Simulation summary

| crystal | space group | theory | largest spin moment on one atom [μB] |
|---|---|---|---|
| HgMnSSe | R3m | HSEsol | 3.207 |